Simulation summary

optB88-vdW//rev-vdW-DF2 gives the reaction AlI* → Al* + I* on Mo(111) (remark: this method puts whole depositions too far uphill) a reaction energy with each species adsorbed separately of -0.68 eV. PBE0-D3(BJ)/SMD//B3LYP-D4 with no outer waters predicts that the aqueous conversion of [Hf(HPO4)(OH)2(H2O)3] (pentagonal bipyramidal, singlet, ligand bound by 2 phosphoryl O, protonated at phosphoryl O) to [Hf(HPO4)(OH)2(H2O)3] (octahedral, singlet, ligand bound by 1 phosphoryl O, protonated at phosphoryl O) (ligand, in any protonation state: phosphate) (remark: not checked against measurements) has a standard Gibbs free energy change at 25 °C of 0.7 kJ mol⁻¹. PBEsol (partly with r²SCAN force constants) + T-matrix and Boltzmann transport gives a Sb dopant on a Zn site (Sb_Zn) in B4 zinc(II) oxide (q = +3, n_def = 1 × 10²⁰ cm⁻³, no scattering by free carriers) (remark: the same calculation in r2SCAN missed its lab check on dopants that give free carriers; the defect's scattering is probably a little low; the change in the bonds probably reaches beyond the atoms calculated) an average phonon-defect scattering rate at 1.5 THz of 100 ns⁻¹, an average phonon-defect scattering rate at 2 THz of 29 ns⁻¹, an average phonon-defect scattering rate at 3 THz of 99 ns⁻¹ and an average phonon-defect scattering rate at 4 THz of 80 ns⁻¹. r²SCAN + SOC + Boltzmann transport with a constant mean free path gives IrLuSi (#62) (r2SCAN-optimized geometry with lattice parameters b < a < c) (remark: not checked against measurements) a three-axis average of the transverse orbital MR at a field-mean free path product of 100 T nm of 0.90 %, a three-axis average of the transverse orbital MR at a field-mean free path product of 1000 T nm of 34 %, an orbital Δρ/ρ (B ∥ I, three-axis average, Bℓ = 100 T nm) of 0.24 % and an orbital Δρ/ρ (B ∥ I, three-axis average, Bℓ = 1000 T nm) of 8.1 %. rev-vdW-DF2//r²SCAN+rVV10 gives the reaction Et2S2 → C2H5S* + C2H5S* (Et2S2 = diethyl disulfide) on bare Cu(111) (0.88 nm² cell) (remark: r2SCAN+rVV10 missed its lab check on barriers; crowded by its periodic images) an activation barrier relative to the adsorbed state of 0.16 eV and a ΔE‡ relative to the separated reactants of -0.97 eV. RPBE on rescaled r²SCAN geometries predicts that a free-standing 0.67 nm thick (111) film of Nb (Im-3m) (7 atomic layers, 300 K, current along [1-21]) (remark: not checked against measurements; functionals differ widely on its moments) has a ballistic Landauer conductance per unit width at μ − EF = -0.2 eV of 6.74 G₀/nm, a ballistic Landauer conductance per unit width at μ − EF = -0.1 eV of 5.46 G₀/nm, a ballistic Landauer conductance per unit width at μ − EF = +0.1 eV of 6.07 G₀/nm and a ballistic Landauer conductance per unit width at μ − EF = +0.2 eV of 6.38 G₀/nm. RPBE-D3//r²SCAN+rVV10 gives acetone adsorbed on hydroxylated monoclinic HfO2(-111), with 2.3 terminal OH and 2.3 bridging OH per nm² (associative (non-dissociative) adsorption at 0.76 nm⁻²) (remark: not checked against measurements; a bond of the surface opens) a ΔE_ads (negative means binding) of -0.83 eV. DFT (r2SCAN) gives an O atom (bonded to 1 In, 1 Ga and 1 Zn at 1.84 to 2.10 Å) in amorphous InGaZnO4 (defect-free, quenched sample 6) (remark: such values missed their lab check; a learned potential made the glass; the sign means little, as η is near 1) a ¹⁷O quadrupolar coupling constant C_Q of -5.41 MHz and a quadrupolar asymmetry parameter ηQ of 0.95. LDA on r²SCAN+rVV10 geometries predicts that the WN(0001)/w-Al0.67Sc0.33N(0001)/WN(0001) junction in short circuit with N termination of both electrodes (8 cation layers thick, ordered alloy with zigzag minority-cation chains, NiAs-type WN strained to match the film, abrupt interfaces, single domain) (remark: not checked against measurements; an electrode reconstructed; a band edge is near the Fermi level in r2SCAN+rVV10, so carriers may spill into the film) has a normal component of the electric field within the film (negative if directed against the polarisation) of 2.0 MV/cm. r²SCAN+rVV10 gives a Ru dopant on an As site (Ru_As) in monoclinic arsenic tritelluride (4i Wyckoff site, 6 Te neighbours, mean distance 2.87 Å) a Bader charge of the Ru atom in charge state 0 of 0.08 e and a Bader charge of the Ru atom in charge state -1 of 0.00 e. RPBE ΔSCF on r²SCAN+rVV10 geometries predicts that a B atom (bonded to 3 Cl, and to Ir of the surface) of intact adsorbed BCl3 on bare Ir(111) (coverage 0.98 per nm²) (remark: not checked against measurements; at best metastable, as a reacted form is lower) has a XPS chemical shift of B 1s vs. B bonded to 3 Cl in BCl3(g) (adsorbate-free surface work function added) of -3.52 eV. r²SCAN-D4//ωB97X-D3(BJ) predicts that CuF⁻ production from (CuF)2(g) by electron attachment with loss of neutral CuF (remark: not checked against measurements) has a thermochemical reaction threshold ΔE(0 K) of 0.69 eV. PBE0-D3(BJ)//ωB97X-D3(BJ) gives the polar dissociation of an isolated GaCl2(NH2) molecule to GaCl(NH2)⁺ and Cl⁻ by electron impact (remark: not checked against measurements) a thermochemical reaction threshold ΔE(0 K) of 8.23 eV. r²SCAN-D4//ωB97X-D3(BJ) gives the gas-phase electron-impact dissociative ionization e + SnF(NH2) → Sn(NH2)⁺ + F + 2e (remark: not checked against measurements) a thermochemical reaction threshold ΔE(0 K) of 11.95 eV. LAK + Boltzmann transport predicts that thin melt-quenched Al2O3 liner on CsCl-type RhAl(110) (surface cell of 100 Å², layer of 50 atoms/nm², ensemble average over 2 samples) (remark: the same calculation in r2SCAN missed its lab check on pure metals; a learned potential made the layer; a wider cell would probably scatter more) has a surface diffuseness 1 − p (0 = fully specular) of 0.349, a current-direction-averaged slope of film resistivity versus inverse thickness per surface, thick-film limit of 10.23 μΩ cm nm, a (ρ − ρ_bulk)·d per surface of a thick film, current parallel to [001] of 11.87 μΩ cm nm and a (ρ − ρ_bulk)·d per surface of a thick film, current parallel to [1-10] of 8.73 μΩ cm nm. PBEsol + non-self-consistent spin-orbit coupling on rescaled r²SCAN geometries predicts that ruthenium aluminide (RuAl) (#221) (remark: not checked against measurements) has a bulk Sharvin conductance per unit area in the [100] direction at room temperature of 1.26 ×10¹⁵ S/m². scalar-relativistic Hartree-Fock gives the Al–Au pair (neutral atoms, isolated) (zero of energy at infinitely separated atoms, lowest electronic state obtained) (remark: not checked against measurements) an E_int at R = 2 Å of -0.300 eV. rev-vdW-DF2//r²SCAN+rVV10 gives the reaction SiH2Cl2(g) → SiHCl2* + H* (dissociative adsorption; SiHCl2 goes to the Sn atom and H to the Si atom) at the two atoms of one dimer (bare Si and bare Sn) on clean Si(001)-(2×1) (surface cell area 2.36 nm²) (remark: not checked against measurements) a reactant adsorption energy (negative if bound) of -0.51 eV and an energy of reaction from isolated reactants to product, at the best site identified of -1.53 eV. HSE06 + Boltzmann transport with a constant mean free path gives Lu2Ir3Si5 (Ibam) (r2SCAN structure, axes c < a < b) (remark: not checked against measurements) a three-axis average of the transverse orbital MR at a field-mean free path product of 100 T nm of 4.1 %, a three-axis average of the transverse orbital MR at a field-mean free path product of 1000 T nm of 82 %, an orbital Δρ/ρ (B ∥ I, three-axis average, Bℓ = 100 T nm) of 2.0 % and an orbital Δρ/ρ (B ∥ I, three-axis average, Bℓ = 1000 T nm) of 25 %. RPBE//rev-vdW-DF2 gives the reaction SiHF* → SiH* + F* on Si-terminated C54-TiSi2(111) (remark: not checked against measurements) a reaction energy with each species adsorbed separately of 0.29 eV. transition-state theory on rev-vdW-DF2//r²SCAN+rVV10 gives the reaction H2(g) + Cl* → H* + HCl(g) (exchange with a surface group; the two bonds swap partners) at a surface Ge atom next to Si on Si(001)-(2×1):Cl (surface cell area 2.36 nm²) (remark: not checked against measurements; other bonds change too) a log10 r (r in s⁻¹ per free site), from the gas phase at 1 Torr and 400 °C of -8.3, a log10 r (r in s⁻¹ per free site), from the gas phase at 1 Torr and 600 °C of -5.5, a log10 r (r in s⁻¹ per free site), from the gas phase at 1 Torr and 800 °C of -3.7 and a log10 r (r in s⁻¹ per free site), from the gas phase at 1 Torr and 1000 °C of -2.5. DFT (r2SCAN) gives Mn-for-Ni substitution at the (101) twin interface in MnP-type NiSi (solute on the roomiest Ni site, 1.01 nm² of boundary per solute atom) (remark: not checked against measurements) a solute binding energy relative to a substitutional site in bulk NiSi, negative if bound of -0.04 eV. ωB97M-V//ωB97X-D3(BJ) gives the gas-phase dissociation RhMe(CO)4⁻ → Rh(CO)4 + CH3⁻ (remark: not checked against measurements; the ion is at best metastable) a reaction energy for dissociation at 0 K of 2.45 eV. r²SCAN+rVV10 gives wurtzite ZnO with 66.7% Mg on the cation sublattice ((0001) film, +2% biaxial strain, one Mg32Zn16O48 SQS, lowest-barrier unconstrained switching path found, 48 f.u.) (remark: not checked against measurements; its saddle is one of uniform reversal) an activation barrier for ferroelectric switching of 29.6 meV per formula unit.